## Pca2_1 Hf0.5Zr0.5O2(111) ferroelectric capacitor with Rh(111) electrodes under short-circuit boundary conditions, 6 cation planes thick, ordered alloy, fcc Rh strained to fit the film, abrupt single-domain model, polarization counted from cubic fluorite, with 1/2 O removed and 1/2 F added for each outermost cation at its top interface, polarized away from the top interface
RPBE on r2SCAN+rVV10 geometries results
remark: not checked against measurements; includes any change in the interface's reconstruction
energy change from the stoichiometric interface (relative to O2 and F2 at 0 K, uncorrected): -0.36 eV per O replaced